DFT results

gaseous Mo(CO)5(OH2), name: aquapentacarbonylmolybdenum by ωB97M-V without VV10//ωB97X-D3(BJ) -> μ$_{tot}$ 5.70 D
the aqueous equilibrium [RuF3(H2O)3] ⇌ [RuF3(OH)(H2O)2]⁻ + H⁺ by r2SCAN-D4/SMD//B3LYP-D4 with no outer waters and a literature proton hydration energy (remark: the same calculation in ωB97M-V/SMD missed its lab check; the method's mean absolute error on like measurements is 4.0 log units) -> pKa (25 °C) 6.2
isolated neutral Cl–Zr atom pair, lowest state found, E(AB) − E(A) − E(B) by scalar-relativistic r2SCAN (remark: not checked against measurements) -> interatomic potential energy U(r) at r = 0.6 Å 727.8 eV, interatomic potential energy U(r) at r = 0.7 Å 454.0 eV, interatomic potential energy U(r) at r = 0.8 Å 293.2 eV
Sb$_{2}$Te$_{3}$ in R$\bar{3}$m, rhombohedral, cleavage along the (0001) plane, tetradymite structure, cut between atomic planes 2.98 Å apart, with Te outermost on both sides by r2SCAN+rVV10 -> tensile stress across the cleavage plane when rigidly opened by 1.05 Å 1.29 GPa, tensile stress across the cleavage plane when rigidly opened by 1.4 Å 1.12 GPa, tensile stress across the cleavage plane when rigidly opened by 1.9 Å 0.83 GPa, tensile stress across the cleavage plane when rigidly opened by 2.6 Å 0.52 GPa, tensile stress across the cleavage plane when rigidly opened by 3.6 Å 0.25 GPa
amorphous In-Ga-Zn-O (In:Ga:Zn = 3:1:2), Zn atom (neighbours O at 1.85, 1.94, 1.99 and 2.28 Å; nearest metal Zn at 2.78 Å; 2.86 Å from the defect) at an O vacancy (charge +2; the missing O was bonded to 1 In, 1 Ga and 2 Zn; nearest metals Zn at 2.6 Å, Zn at 2.9 Å, Ga at 3.1 Å, In at 3.1 Å and In at 3.4 Å) by DFT (r2SCAN) (remark: not checked against measurements; a learned potential made the glass; includes a lasting rearrangement of the glass; without the cell's charged background, about 0.2 eV higher per unit of positive charge; with the core hole its sign may differ) -> initial-state contribution to the Zn 1s binding energy shift from the average over Zn atoms in the defect-free film 0.48 eV, initial-state chemical shift of the Zn 1s XPS binding energy from the same atom's defect-free value 0.54 eV
F-adsorbed Mo(100) (θ = 15.2 F/nm², initially adsorbate-free surface), removal of one surface atom as Mo(g), 0.79 nm^2 surface supercell by rev-vdW-DF2//r2SCAN+rVV10 (remark: not checked against measurements; an upper bound; r2SCAN+rVV10's magnetism here may be an artefact) -> E$_{removal}$ (easiest site found, any ligands from the surface) 8.02 eV
clean a-InGaZnO$_{4}$ slab, C atom (bonded to H, N and C; one of 2 alike) of intact adsorbed pyridine, at a coverage of 0.86/nm² by HSE06 ΔSCF on r2SCAN+rVV10 geometries (remark: its lab check passed, but had no case like this; one small patch, and a learned potential made the glass) -> C 1s BE (vs. E$_{vac}$ of the adsorbate-free surface, one-point calibration to experiment) 292.02 eV
isolated neutral Si–Ir atom pair, head-on impact, CM-frame energies, lowest electronic state obtained by scalar-relativistic CCSD(T) (remark: not checked against measurements; lacks spin-orbit coupling, which matters here) -> distance of closest approach at 1 eV 1.623 Å, distance of closest approach at 3 eV 1.571 Å, distance of closest approach at 10 eV 1.449 Å, distance of closest approach at 30 eV 1.271 Å, distance of closest approach at 100 eV 1.035 Å, distance of closest approach at 300 eV 0.805 Å
one Nb atom on free-standing monolayer 1H-WS2 with a vacancy of one W and three of its S neighbours (cut from the upper face), where it lands from above by r2SCAN+rVV10 -> Bader charge of Nb 1.27 e, atomic moment of niobium by Hirshfeld analysis 0.14 Bohr magnetons, total magnetic moment 1 Bohr magnetons, distance of closest approach between Nb and S atoms 2.44 Å, distance of closest approach between Nb and W atoms 2.69 Å
O vacancy with added S near the amorphous Al$_{2}$O$_{3}$/amorphous InGaZnO$_{4}$ interface, depth in a-InGaZnO$_{4}$ = 2.4 Å, relative to interface 1 by TASK (remark: one site in one model; shallow levels aren't counted; includes a wider rearrangement of the stack) -> stable charge state q at E$_{F}$ = E$_{V}$ (amorphous InGaZnO$_{4}$) 4 e, defect charge state with the Fermi level at the conduction band edge of amorphous InGaZnO$_{4}$ 0.00 e
amorphous Ta$_{2}$O$_{5}$ surface with 4.7 OH groups per nm² after bis(ethylcyclopentadienyl)ruthenium reacts with O-H* to form O-Ru(EtCp)* and release ethylcyclopentadiene, reaction Ru(EtCp)* + H2 → RuH(EtCp)* + H* (with that H on an atom that held the fragment), surface cell area 1.27 nm², p = 10 Pa by transition-state theory on rev-vdW-DF2//r2SCAN+rVV10 (remark: not checked against measurements; one patch of a glass that a learned potential made; the slab has a lower form) -> log10(k$_{rev}$/s⁻¹) at 250 °C 8.7
cubic Y2O3 in Ia-3, N on O's site, charge 0, spin 1/2, about C1 symmetry, nucleus: N with 4 Y at 2.29 to 2.42 Å, part of the defect and with the most spin by DD-PBE0 on HSE06 geometries -> a$_{iso}$(¹⁴N) 12.3 MHz, ¹⁴N dipolar HFCC A$_{dip}$ (A∥ = A$_{iso}$ + 2A_dip) 36.0 MHz, C$_{Q}$(¹⁴N) 6.57 MHz, ∫(ρ↑ − ρ↓) dV over the atom's Voronoi cell 0.866 electrons
La$_{2}$Li$_{2}$Si$_{3}$ in Cmcm, orthorhombic, structure optimized with r2SCAN, axes chosen so that b > c > a by DFT (PBEsol) -> Fermi velocity averaged over the Fermi surface 4.05 ×10⁵ m/s
gas-phase dissociation Ni(OH)(Me-amd) → Ni(Me-amd) + OH, Me-amd: N,N'-dimethylacetamidinato by B2GP-PLYP-D3(BJ)//ωB97X-D3(BJ) (remark: not checked against measurements) -> bond dissociation energy (BDE) at 0 K 3.43 eV
elementary step CHCHCO* + O* → CCHCO* + OH* on Ni(111) by harmonic transition-state theory on optB88-vdW//rev-vdW-DF2 (remark: the same calculation in rev-vdW-DF2 missed its lab check on barriers) -> lg(k$_{f}$/s⁻¹) at 200 °C, site-normalised, unit coverages -0.5, lg(k$_{f}$/s⁻¹) at 300 °C, site-normalised, unit coverages 1.9, lg(k$_{f}$/s⁻¹) at 400 °C, site-normalised, unit coverages 3.6, log₁₀(k_−1/s⁻¹), reverse step, per site with θ = 1 for each reacting adsorbate, T = 300 °C 4.4
Mo adatom on freestanding perfect graphene, biaxially stretched by 4%, in its adsorbed configuration by r2SCAN+rVV10 (remark: this method missed its lab check) -> distance from the sheet's mid-plane 2.42 Å
a-Si$_{3}$N$_{4}$ slab terminated by NH$_{2}$ (4.3 nm⁻²) and NH (4.3 nm⁻²), reaction [C2H3O2]* + Ru(C6H6)(chd) → [C2H3O2]Ru(C6H6)* + chd (Ru(C6H6)(chd) = (benzene)(1,3-cyclohexadiene)ruthenium) at a full inhibitor layer of acetic acid (bound by AcOH + NH2* → C2H3O2* + NH3; 4.3 per nm²), simulation cell cross-section 1.16 nm² by HSE06-D3(BJ)//r2SCAN+rVV10 (remark: not checked against measurements; from a constrained structure, not a true saddle; its edge-sharing tetrahedra may be unusually reactive; one patch of a glass that a learned potential made; the slab has a lower form; the true top may be higher) -> apparent activation energy relative to the separated reactants 2.80 eV, energy barrier with respect to the adsorbed state 3.65 eV
gas-phase reaction TiH(OEt)3 → Ti(OEt)2 + EtOH by CCSD(T)//PBE0-D3(BJ) (remark: not checked against measurements) -> reaction enthalpy ΔH$_{r}$ at T = 298 K 290.3 kJ/mol
FeB-type NiY, r2SCAN-optimized geometry with lattice parameters b < c < a by HSE06 + Boltzmann transport with a constant mean free path (remark: the same calculation in r2SCAN missed its lab check; a component's sign depends on the scattering that is assumed; so anisotropic that a polycrystal's value can lie far from the mean) -> weak-field ordinary Hall coefficient at 295 K with the magnetic field along the a axis -0.649 ×10⁻¹⁰ m³/C, low-field ordinary Hall constant at 295 K for a field applied along the b direction (positive if hole-like) -0.195 ×10⁻¹⁰ m³/C, ordinary part of the weak-field Hall coefficient at 295 K for H//c (R$_{H}$ < 0 if electron-like) 1.30 ×10⁻¹⁰ m³/C, ordinary Hall coefficient R$_{0}$ in the weak-field limit at 295 K, averaged over directions (negative for electron-like carriers) 0.153 ×10⁻¹⁰ m³/C
interstitial O solute at the asymmetric Σ75 CSL boundary (3 $\bar{4}$ 0)/(2 $\bar{1}$1 10) (misorientation angle 52.2°) in CsCl-structure NiAl, 141 sites prescreened with a machine-learned potential, this one at rank 100 from the most stable, 0.81 solute atoms per square nanometre by r2SCAN + Landauer transport (remark: this method missed its lab check on pure metals' clean boundaries; may depend on the cell's size; may not be converged) -> solute contribution to the specific grain boundary resistance 0.074 fΩ m², resistance-area product 0.796 fΩ m², mean electron reflectivity seen from the (3 $\bar{4}$ 0) grain 44.8 %, mean electron reflectivity seen from the (2 $\bar{1}$1 10) grain 45.3 %, Landauer conductance per unit area 0.5660 ×10¹⁵ S/m²
N-doped amorphous In-Ga-O (one N_O, In:Ga = 2:1), Fermi level at the conduction-band minimum, relative to ½N$_{2}$ and ½O$_{2}$ by HSE06 (relaxed in HSE06) (remark: a learned potential made the glass; not checked against measurements, and a related check on crystals missed) -> formation energy standard deviation among defect sites, charge +1 0.54 eV, formation energy standard deviation among defect sites, charge 0 0.15 eV, formation energy standard deviation among defect sites, charge -1 0.24 eV
clean (110) facet of W, reaction MoCl5 → MoCl4* + Cl* at a full inhibitor layer of bis(dimethylamino)dimethylsilane (bound by SiMe2(NMe2)2 → SiC4H12N* + C2H6N*; 1.3 per nm²), surface cell area 1.48 nm², p = 10 Pa by transition-state theory on r2SCAN+rVV10 (remark: not checked against measurements; an unconfirmed saddle; the inhibitors move aside, over an unknown barrier; with estimated vibrations) -> log10(k$_{rev}$/s⁻¹) at 400 °C 11.3, base-10 logarithm of the reactive sticking coefficient, 400 °C 0.0
polar Pca2₁ phase of HfO$_{2}$ with 6.25 cat.% Si, (111) layer biaxially strained by +2%, one Hf$_{30}$Si$_{2}$O$_{64}$ quasirandom cell, no configurational averaging by DFT (LDA) (remark: not checked against measurements; the polar phase is strongly distorted) -> cell parameter a 5.256 Å, b 4.979 Å, c 4.987 Å
zinc-blende BP in F-43m, interstitial N, charge +1, no free-carrier scattering, 1e20 defects/cm³ by PBEsol (partly with r2SCAN force constants) + T-matrix and Boltzmann transport (remark: the same calculation in r2SCAN missed its lab check on dopants that give free carriers; from a small supercell, whose images affect the defect strongly) -> mean phonon-defect scattering rate τ⁻¹ at 1.5 THz from the force-constant perturbation V$_{K}$ alone 0.19 ns⁻¹, mean phonon-defect scattering rate τ⁻¹ at 2 THz from the force-constant perturbation V$_{K}$ alone 0.68 ns⁻¹, mean phonon-defect scattering rate τ⁻¹ at 3 THz from the force-constant perturbation V$_{K}$ alone 4.7 ns⁻¹, mean phonon-defect scattering rate τ⁻¹ at 4 THz from the force-constant perturbation V$_{K}$ alone 26 ns⁻¹, mean phonon-defect scattering rate τ⁻¹ at 6 THz from the force-constant perturbation V$_{K}$ alone 140 ns⁻¹, mean phonon-defect scattering rate τ⁻¹ at 8 THz from the force-constant perturbation V$_{K}$ alone 90 ns⁻¹
amorphous In-Ga-Zn-O (In:Ga:Zn = 5:1:3), O atom (bonded to 1 In, 1 Ga and 1 Zn; 2.44 Å from the defect) at interstitial H (charge +1; as a hydroxyl; nearest metals Zn at 2.3 Å, In at 2.6 Å, In at 2.7 Å, In at 2.7 Å and Zn at 3.0 Å) by LAK on r2SCAN geometries (remark: such values missed their lab check; a learned potential made the glass) -> nuclear quadrupole coupling constant C_Q of ¹⁷O 4.35 MHz
bare Cu(111), (cyclopentadienyl)tris(dimethylamido)hafnium adsorbed on a full inhibitor layer of acetic acid (bound by AcOH → C2H3O2* + ½ H2; 6.7 per nm²), less one molecule per cell,, 1.48 nm² cell, gas at 10 Pa by transition-state theory on optB88-vdW//r2SCAN+rVV10 (remark: not checked against measurements; with estimated vibrations) -> log10(equilibrium coverage) of the molecularly adsorbed species at 250 °C, as a fraction of sites and with reactions neglected -7.8
LiAg2Al in Fm-3m, (110) top surface, current along [1-10], single crystal with fully diffuse surfaces by r2SCAN + a Boltzmann size-effect model (remark: not checked against measurements; its bulk resistivity comes from a calculation that missed its lab check) -> electrical resistivity at T = 295 K for a square cross-section interconnect line with 5 nm width 23.2 uOhm cm, electrical resistivity at T = 295 K for a square cross-section interconnect line with 10 nm width 13.8 uOhm cm, electrical resistivity at T = 295 K for a square cross-section interconnect line with 20 nm width 9.09 uOhm cm
amorphous In-Ga-Zn-O (In:Ga:Zn = 2:1:1), O atom (of a hydroxyl; neighbours In at 2.07 Å (which has 5 O), Zn at 2.15 Å (4 O); H at 0.976 Å; 0.98 Å from the defect) at an O vacancy holding two H (charge +2; as one H on metal and a hydroxyl; the missing O was bonded to 2 In and 2 Zn; nearest metals Zn at 1.9 Å, In at 2.2 Å, In at 2.2 Å, Zn at 2.6 Å and Zn at 3.5 Å) by HSE06 ΔSCF on r2SCAN geometries (remark: a learned potential made the glass; without the cell's charged background, about 0.2 eV higher per unit of positive charge) -> XPS chemical shift ΔE$_{b}$ of the O 1s level relative to its mean in the defect-free film 1.21 eV
polar orthorhombic (Pca21) HfO$_{2}$, -3% biaxially strained (001) film, homogeneous polarization reversal along the T-phase path by DFT (LDA) (remark: the same calculation in r2SCAN+rVV10 missed its lab check; real films switch at far lower fields) -> intrinsic coercive field from the maximum slope of the switching path, forward 20.8 MV/cm, ideal coercive field from the steepest point of the switching energy profile, backward 20.6 MV/cm
gas-phase reaction CrCl4 → CrCl3 + Cl by r2SCAN-D4//PBE0-D3(BJ) -> reaction enthalpy for bond cleavage at 298 K 292.1 kJ/mol
SiI3CH3 adsorbed on Si-terminated C49-TiSi2(021) (axes a < c < b) by optB88-vdW//rev-vdW-DF2 (remark: the same calculation in rev-vdW-DF2 missed its lab check) -> adsorption energy (negative values indicate binding) -0.66 eV, reaction energy of formation from gaseous CH$_{4}$, SiH$_{4}$, HI and H$_{2}$ -2.67 eV
single Zr atom on suspended single-layer 1H-MoS$_{2}$ with one V_S in the top face, adsorption geometry, approach from the underside by r2SCAN+rVV10 (remark: this method missed its lab check) -> signed height from the midplane of the layer, positive above -3.14 Å